Within HISS, the (10-10) surface plane of TeO3 (tellurium(VI) oxide) in R-3c, No. 167 (4.3 Å film) (remark: doubtful: the cells may differ in a second way, such as a distortion that only some of them made, so their differences needn't come from the stated change) is found to have a calculated direct band gap of 4.196 eV.
Within HSE06 hybrid DFT, RbPS3(110) surface in Immm, No. 71 (16.1 Å film) is found to have a calculated direct band gap of 3.046 eV.
Within HSEsol, B2CS(110) surface in I-42d, No. 122 (8.8 Å film) is found to have a calculated direct band gap of 2.176 eV.
Within HISS+SOC, Bi2OSF2(110) surface in Pmc21, No. 26 (6.9 Å film) is found to have a calculated direct band gap of 3.094 eV.
Within r2SCAN+D3(BJ)-ATM, Cs3TaO4(100) surface in I-42m, No. 121 (12.2 Å film) is found to have a calculated direct band gap of 3.521 eV.
TaOI2 in C2/m, No. 12 was studied in HISS, where its calculated direct band gap equals 2.310 eV.
Within rMS-RPBEl, MgCd3HgTe5(010) surface in Cm, No. 8 (4.6 Å film) is found to have a calculated direct band gap of 2.142 eV.
Within r2SCAN meta-GGA, the (11-20) surface of Na2ThF6 in P-31m (8.4 Å film) is found to have a calculated direct band gap of 5.984 eV.
Si4CGe3 in I-42m was studied in HSE06 hybrid DFT, where its calculated direct band gap equals 0.815 eV.
CsC in Pnma, No. 62 was studied in HSE06 hybrid DFT (remark: doubtful: the cell isn't fully relaxed), where its calculated direct band gap equals 4.311 eV.
ordered FrBr0.4I0.6 in C2/m, No. 12 was studied in HISS+SOC, where its calculated direct band gap equals 4.461 eV and its directionally averaged hole effective mass (harmonic mean) equals 1.714 m0.
The (010) surface of BaCaCdAs2 in Cmc21 (8.8 Å film) was studied in GW (G₀W₀@PBEsol), where its calculated direct band gap equals 1.317 eV.
Within HSE06 hybrid DFT, Sc2SiS(11-20) surface in R-3m, No. 166 (3.7 Å film) is found to have a calculated direct band gap of 0.898 eV.
A sheet of ZrSeHI in R3m, No. 160 (1 layer) was studied in HSE12s, where its calculated direct band gap equals 2.642 eV.
Within EV93, Mg2Pb3S3Se2(11-20) surface in R-3m, No. 166 (8.0 Å film) is found to have a calculated direct band gap of 2.253 eV.
The (11-20) surface of LaZrSbO6 in P312 (5.4 Å film) was studied in HSE06 hybrid DFT, where its calculated direct band gap equals 4.342 eV.
Within TASK, the (100) surface of AuInTe2 in P21 (20.5 Å film) is found to have a calculated direct band gap of 1.131 eV.
Within HISS+SOC, a (110) film of InP (indium monophosphide) (about 10 Å thick, with Sb for the outermost P) is found to have a calculated direct band gap of 1.331 eV.
Within r2SCAN meta-GGA, the (010) surface of Ca3Sc2HfAs6 in C2/m (11.8 Å film) is found to have a calculated direct band gap of 0.701 eV.
Within HSE06 hybrid DFT, CaAuBiSe3(010) surface in P21/m, No. 11 (8.1 Å film) is found to have a calculated direct band gap of 1.837 eV.
HfGeO4 (hafnium germanate) in P-421m, No. 113 was studied in DFT (PBEsol), where its calculated direct band gap equals 2.490 eV.
GeSiN2O in Cc, No. 9 was studied in HSE06 hybrid DFT, where its calculated direct band gap equals 5.594 eV.
A sheet of ordered Hf0.25Zr0.75S2 in R-3m, No. 166 (1 layer) was studied in DFT-LDA, where its calculated direct band gap equals 0.885 eV.
Within r2SCAN+D3(BJ), a sheet of ordered GaTe0.5S0.5 in P-3m1, No. 164 (1 layer) is found to have a calculated direct band gap of 1.349 eV.